First-principles data

- Zr5GaSn2 (C2/c), neutral Zr-on-Sn antisite, 32-atom cell: r2SCAN near-Fermi-level density of states (DOS, window half-width ≈ 0.4 eV) 0.875 states/eV per atom
- CdAlAsSe (R3m), (11-20) surface, 4.1 Å film: PBEsol+D3 E_vac − E_VBM 5.64 eV
- ordered Ba₀.₅Sr₀.₅ (P3̄m1): PBEsol near-Fermi-level density of states (DOS, window half-width ≈ 0.2 eV) 1.468 states/eV per atom, average Fermi velocity 2.072 10⁵ m/s
- GaInZn (C2/m), (001) surface plane, t_film = 6.0 Å: HSE06 (remark: doubtful) near-Fermi-level density of states (DOS, window half-width ≈ 0.2 eV) 0.332 states/eV per atom
- ordered In₀.₇₅Ga₀.₂₅Te (R3̄m), (112̄0) surface plane, t_film = 8.6 Å: HISS calculated bandgap energy 0.00 eV
- Sn₃InAg₁₂ (P4/mmm), neutral silver-site vacancy (V_{Ag}) (site 3 of 5), 32-atom cell, chemical potentials of the pure elements: MACE-MPA-0 (machine-learned potential) formation energy E_f 0.50 eV
- Fe₈ReCo₇ (I4/mmm), short dopant–dopant distance: r2SCAN shortest Re···Re pair distance d_min 2.775 Å
- VZr₄C₂N₃ (Imm2), neutral zirconium-site vacancy (v_{Zr}) (site 4 of 4), 30-atom supercell: SCAN+rVV10 near-Fermi-level density of states (DOS, window half-width ≈ 0.4 eV) 0.308 states/eV per atom
- CuCo₈ (I4/mmm): MEAM (force field) elastic stiffness c44 98.05 GPa, Poisson's ratio from the Hill-averaged bulk and shear moduli 0.307, longitudinal sound velocity vl (polycrystalline) 5.846 km/s, aggregate shear-wave velocity VS 3.083 km/s, θD from elastic constants 458.7 K
- CaAu2GaAl (P4/nmm), (100) surface, 4.3 Å film: r2SCAN+SOC surface energy per unit area 0.94 J/m2
- Ga₂STe₂ (Imm2), (100) surface plane, t_film = 10.3 Å: HSE06 calculated Eg^dir 2.340 eV
- La₈AsP₃Se₄ (C2): HSE06 (remark: doubtful: it includes the strain energy of another functional's geometry) enthalpy of mixing ΔH_mix from the C2/c end members La₂AsSe and La₂PSe 0.739 meV atom⁻¹
- orthorhombic CdCu₂GeSe₄: r2SCAN+rVV10 calculated bandgap energy 0.23 eV; vs lab value: band gap 1.2 eV (orthorhombic)
- IrPtGe (F-43m), Pd substituting for Pt, 1 in 8: r2SCAN+SOC near-Fermi-level density of states (DOS, window half-width ≈ 0.4 eV) 0.351 states/eV per atom
- CaCu9Cd2, (100) film, about 8 Å thick: HSE06 calculated bandgap energy 0.00 eV
- PdRb₂O₂ (Immm), (010) surface plane, t_film = 12.3 Å: HSE06 calculated bandgap energy 1.63 eV